DFT results

- ZrMg₂O₄ (C2/m): DFT (LDA) mean electron mass 0.64 m_e
- NiCu₂Ir₂ (R-3m): PBEsol+SOC net moment 0.0 μB/atom